MoSiC₂ (#160) by PET-MAD-S 1.6 (machine-learned potential) -> heat of formation 0.19 eV per atom
WMoO₆ (#103), -1.5% uniaxial strain parallel to [001] by DFT-PBEsol -> strain energy 1.852 meV atom⁻¹, applied uniaxial stress (σ > 0 for tension) -2.778 GPa
CdHg₂S₃ (#8) by PBEsol0 -> computed smallest valence-to-conduction band gap at the same k-point 1.462 eV
Pb₂TiHfO₆ (#123), at p = 2 GPa by DFT-PBE -> mh* (harmonic average over directions) 0.415 m0
HfZr₄S₅Se₅ (#156) by PBE+D3(BJ) -> heat of formation -1.52 eV per atom
W₃MoGeSi₇ (#44) by DFT-PBEsol -> N(E) within ~0.4 eV of EF 0.141 states/eV per atom
Si2GeSn (Cm), -3.6% uniaxial strain along [100], other dimensions held by GFN1-xTB (tight binding) -> strain energy 3.866 meV atom⁻¹, applied uniaxial stress (σ > 0 for tension) -2.135 GPa
MgZnSe₂ (#156) by GW (G0W0 from PBEsol) -> computed smallest valence-to-conduction band gap at the same k-point 2.821 eV